First-principles data

| Crystal | Space group | Functional | Largest altermagnetic splitting [eV] | Mean altermagnetic splitting [eV] | Lead of the best altermagnetic order over the best other [meV per magnetic atom] |
|---|---|---|---|---|---|
| copper molybdate | C2/c | r2SCAN+U | 0.21 | 0.040 | 0.4 |
| Fe3InO6 | Pc | r2SCAN meta-GGA | 0.18 | 0.035 | 17.7 |